## GaMgPt2 (P4/mmm)
DFT-r2SCAN results
ΔHf: -0.8 eV atom⁻¹

## ordered Cs1.5K0.5LiP (Pm)
vdW-DF results
ΔHf: -0.6 eV atom⁻¹

## BaO9Sn2Sr2Ti (P3m1)
DFT-HSE06 results
ΔHf: -2.6 eV atom⁻¹

## Ag3CaGe (P4mm)
r²SCAN+D3(BJ)-ATM results
ΔHf: -0.2 eV atom⁻¹

## ordered W0.5Mo0.5O2 (Imm2)
SOGGA results
ΔHf: -1.6 eV atom⁻¹

## ordered Mg0.5Hg0.5SiAs2 (I-4)
DFT-r2SCAN results
ΔHf: -0.2 eV atom⁻¹

## Al2PdRu (Fm-3m)
DFT (LDA) results
ΔHf: -0.8 eV atom⁻¹

## AlC2Nb2 (Immm)
MS1 results
ΔHf: -0.2 eV atom⁻¹